We ran a mean-field microkinetic model on r2SCAN+rVV10//rev-vdW-DF2 (worse than guessing on published processes) on Ir growth on Ir(111) by thermal ALD with alternating Ir(C2H4)2Cp and CH3CH2OH pulses (doses: 10 Pa for 2 s then 100 Pa for 10 s, with 5 s purges) (remark: this model missed its lab check; the model has no sink for the precursor's carbon, so any that stays limits growth; no growth of Ir, with solid C favoured; that may be false, as this functional puts deposition too far uphill) and found that its net Ir growth per cycle (100 °C) is 0.00 atoms/nm², its net Ir growth per cycle (200 °C) is 0.00 atoms/nm², its net Ir growth per cycle (300 °C) is 0.00 atoms/nm² and its net Ir growth per cycle (400 °C) is 0.00 atoms/nm².
We ran a mean-field microkinetic model on optB88-vdW//rev-vdW-DF2 (worse than guessing on published processes) on Ir(acac)(CO)2/SiH2Cl2 thermal ALD of IrSi on Si-terminated IrSi(011) (b < a < c setting) (doses: 10 Pa for 2 s then 100 Pa for 10 s, with 5 s purges, acac: acetylacetonate) (remark: this model missed its lab check; growth from the precursor alone may be false; the precursor already loosens a ligand as it lands; the model has no sink for the precursor's carbon, so any that stays limits growth; some by-products' volatility is assumed; saturation is unsure, as dense layers rebuild the surface; no growth of IrSi, with solid SiO2 favoured; that may be false, as this functional puts deposition too far uphill; not yet steady) and found that its net Ir growth per cycle (200 °C) is 0.069 atoms/nm² and its net Si growth per cycle (200 °C) is 0.069 atoms/nm².